Simulation summary

WRu2O6 (Pna21, orthorhombic) by r²SCAN+U -> cell volume per atom 10.5 Å³/atom
TiLa3N4F (I4/mcm, tetragonal) by r²SCAN -> cell volume per atom 15.2 Å³/atom